Calculated properties

ScCu₃Ga₂ (P6₃/mmc) was studied in DFT-r2SCAN, where its resistivity at 300 K of a square wire 8 nm wide in r2SCAN, with any correction for spin-orbit coupling equals 22.9 μΩ cm, its Drude lifetime of the electrons at 300 K in r2SCAN, with any correction for spin-orbit coupling equals 13.0 fs, its phonon-limited resistivity at 77 K by Ziman's formula equals 2.58 μΩ cm, its plasma energy in r2SCAN, with any correction for spin-orbit coupling equals 4.92 eV, its rise of the phonon-limited resistivity with temperature at 300 K in r2SCAN, with any correction for spin-orbit coupling equals 0.359 % per K and its ratio of the highest to the lowest resistivity by direction in r2SCAN, with any correction for spin-orbit coupling equals 3.77.